First-principles data

According to PBEsol, normal spinel magnesium aluminate has a static dielectric constant κ of 8.3. Experiment gives it a static permittivity of 8.3 (spinel, ceramic, at 9.3 GHz).

According to HSE06+D3, cubic sodium molybdate (Fd-3m) has a static dielectric constant κ of 5.8. When Na2MoO4 (Fd-3m) is measured, the static permittivity is 4.1 (α, ceramic, at 13.394 GHz, sintered at 660 °C).

At the r²SCAN+rVV10 level, tetragonal terbium phosphate (I41/amd) shows a static dielectric constant κ of 8.3. As measured, TbPO4 (I41/amd) has a static permittivity of 8.5 (ceramic, microwave frequency).

According to r²SCAN+rVV10, monoclinic sodium hexafluoroaluminate (P21/c) has a static dielectric constant κ of 5.8. In experiments on it, the static permittivity is 8.1 (cryolite).

According to revPBE+D3, cubic BAs (F-43m) has a static dielectric constant κ of 9.8.

According to LDA, layered perovskite lanthanum dititanate (P21) has a static dielectric constant κ of 53.7. When it is measured, the static permittivity is 50 (ceramic).

At the r²SCAN+D4 level, monoclinic Ba1 Ga2 O8 Si2 (C2/c) shows a static dielectric constant κ of 7.9. When Ba1 Ga2 O8 Si2 (phase not stated) is measured, the static permittivity is 7.6 (ceramic, microwave frequency).

At the r²SCAN level, phenacite-type lithium molybdate shows a static dielectric constant κ of 5.1. Experimentally, Li2MoO4 (R-3) has a static permittivity of 5.5 (ceramic, microwave frequency).